Calculated properties

clean RuAl(110) surface, surface Ru atom (bonded to H, 6 Al and 4 Ru; 0.1 Å above the adsorbate-free surface's top heavy atom; one of 2 alike) beside intact adsorbed GaEt3, coverage 1.00 per nm² by PBEsol ΔSCF on r²SCAN+rVV10 geometries (remark: its lab check passed, but had no case like this; partly dissociated, with a bond stretched by over 18%; at best metastable, as a reacted form is lower) => core-level Ru 3d5/2 binding-energy shift (relative to the substrate's own line) -0.09 eV